First-principles data

Task: estimate the SCAN result for cubic Ca4Te3S in Pm-3m.
Answer: formation energy -1.92 eV/atom

Task: estimate the PBEsol result for Co5Al4Ge in P4/mmm.
Answer: formation energy -0.53 eV/atom